Calculated properties

Pt3Ti [Cmmm, orthorhombic], neutral missing Pt atom (v_Pt) (site 1 of 2), under -0.5% of biaxial strain in the (110) plane, 32-atom cell
functional: PBEsol
average nearest-neighbor outward relaxation at the defect site: -0.054 Å
maximum host-atom displacement: 0.076 Å

MoW [Cmmm, orthorhombic], (010) surface plane, 9.0 Å film
functional: PBE
remark: doubtful
density of states within about 0.2 eV of the Fermi energy: 0.948 states/eV per atom

MgZn2-type Al2Hf, neutral B interstitial (B_i), 36-atom cell
functional: PBEsol
density of states within about 0.4 eV of the Fermi energy: 0.363 states/eV per atom

MoWS2Te2 [Cm, monoclinic]
functional: PBEsol
mh* (harmonic average over directions): 0.837 m₀

NbTaO5 [Pmc21, orthorhombic], neutral interstitial O (O_i), 28-atom cell, from the pure elements
functional: PBE
remark: doubtful: it includes the strain energy of another functional's geometry
energy of formation: 1.42 eV

Hg2BaSi2Se7 [Pc, monoclinic]
functional: PBE+D3
theoretical largest energy gap near the Fermi level: 1.094 eV
theoretical electronic gap between occupied and empty levels: 1.094 eV

Al2PtCo [Pmc21, orthorhombic], (010) surface plane, 10.3 Å film
functional: LDA
electron work function: 5.11 eV

MoGeSi [I4mm, tetragonal], W incorporated on the Mo sublattice (W_Mo), 1 in 9
functional: PBE
density of states within about 0.4 eV of the Fermi energy: 0.179 states/eV per atom

FeNi3 [I4/mmm, tetragonal], Mn incorporated on the Fe sublattice (Mn_Fe), 1 in 8
functional: SevenNet-0 (machine-learned potential)
energy of substitution: 0.08 eV

Sn2RbAsBr2 [P-6m2, hexagonal], neutral interstitial Rb (Rb_i), 24-atom cell
functional: PBEsol
maximum host-atom displacement: 2.324 Å

HfSnS4 [Imma]
functional: HSE06@PBE
theoretical Eg: 1.19 eV

NbTiSiGe [Cm, monoclinic], (010) surface plane, 5.4 Å film
functional: revPBE
remark: doubtful: it includes the strain energy of another functional's geometry
surface formation energy: 1.24 J m⁻²

InAlNb6 [Pm-3, cubic]
functional: PBEsol
cell volume per atom: 17.6 Å3/atom

Ge2S3Se, As incorporated on the Se sublattice (As_Se) in a sheet, 1 in 6
functional: PW91
remark: doubtful: it includes the strain energy of another functional's geometry
energy of substitution: 0.98 eV

HgCdPCl [R3m, rhombohedral]
functional: PET-MAD-S 1.6+D3(BJ) (machine-learned potential)
bulk modulus B0: 35 GPa

WHfO5 [Pmma, orthorhombic], Nb incorporated on the W sublattice (Nb_W), 1 in 4
functional: PBEsol
lattice constant a: 7.398 Å
b lattice parameter: 3.838 Å
lattice parameter c: 6.240 Å
mean distance between the dopant and its 6 nearest neighbours: 1.963 Å
relative change in volume per atom: 1.295 %

SnSiO4 [P21, monoclinic], (001) surface plane, 9.4 Å film
functional: PBE
surface formation energy: 0.35 J m⁻²

ScGe2SbSe5 [P3m1, trigonal], sheet, 2 layers
functional: optB88-vdW
remark: doubtful
electron work function: 6.46 eV

YAl2InN4 [Cmmm]
functional: HSE06
theoretical Eg: 1.90 eV

Al4As3P [P-43m, cubic]
functional: PBEsol
hardness (Vickers, empirical estimate): 6.211 GPa
longitudinal wave speed cL in a polycrystal: 6.208 km/s
polycrystalline shear wave velocity: 3.482 km/s
Debye temperature from elastic wave velocities: 410.2 K

YB2C2 [C2/m, monoclinic], O incorporated on the B sublattice (O_B), 1 in 12
functional: PBE
density of states within about 0.4 eV of the Fermi energy: 0.136 states/eV per atom

SnHfSe3Te [Cm, monoclinic], sheet, 2 layers
functional: PBE+D3(BJ)
remark: doubtful
electron work function: 5.35 eV

Nb2TaGe6 [C222, orthorhombic]
functional: r2SCAN
cell volume per atom: 16.1 Å3/atom

beta-Sn [I41/amd], (100) surface, 17.3 Å film
functional: PET-OMat-S (machine-learned potential)
surface formation energy: 0.37 J m⁻²
observed: Sn (I41/amd): mean surface energy = 0.685 J/m² (solid-vapour, at the melting point)

NiPdGeSi [P21/m, monoclinic]
functional: PET-OMat-S (machine-learned potential)
bulk modulus B0: 134 GPa

Co5Fe [P-6m2, hexagonal]
functional: PBEsol
largest on-site spin moment: 2.285 Bohr magnetons

γ-CuTi [P4/nmm, tetragonal], (001) surface plane, 5.9 Å film
functional: EAM (force field)
surface formation energy: 1.80 J m⁻²

NaKRb2S6 [Cm, monoclinic]
functional: PBEsol
bulk modulus B0: 19 GPa

beta-Sn3N4 [P63/m]
functional: r2SCAN
formation energy: 0.21 eV/atom

Zn3Cd2Te5 [I-4m2, tetragonal], I incorporated on the Te sublattice (I_Te) (site 2 of 3), 20% I
functional: RPBE
remark: doubtful
net spin magnetic moment per cell: 0.343 Bohr magnetons
largest on-site spin moment: 0.079 Bohr magnetons

TiSiGe [C2/m, monoclinic], (100) surface plane, 20.6 Å film
functional: PBEsol
surface formation energy: 1.60 J m⁻²

marcasite-type RuSb2 [Pnnm], neutral Sb vacancy, under -2.4% of biaxial strain in the (001) plane, 24-atom cell
functional: PBE
average nearest-neighbor outward relaxation at the defect site: 0.138 Å
maximum host-atom displacement: 0.213 Å